Computed values

Calculations on the Ga-vacancy pair (Ga_Al–V_Al) in wurtzite aluminum nitride (charge -2, spin 1/2, about Cs symmetry, nucleus: Al with 4 N at 1.80 to 1.93 Å, 3.8 Å from the atom with the most spin, mean of 2 alike) with r²SCAN on HSE06 geometries yield an aluminum-27 nuclear quadrupole coupling eQV_zz/h of -8.48 MHz and an integrated spin magnetization in the atom's Voronoi volume of 0.000 electrons.
With DD-PBE0 on HSE06 geometries, we obtain for C on Al's site next to F on O's site in alpha-Al2O3 (R-3c) (charge +1, spin 1/2, about C1 symmetry, nucleus: Al with 5 O at 1.83 to 2.13 Å and 1 F at 1.85 Å, 3.17 Å from the atom with the most spin) an aluminum-27 nuclear quadrupole coupling eQV_zz/h of -6.91 MHz and an integrated spin magnetization in the atom's Voronoi volume of 0.007 electrons.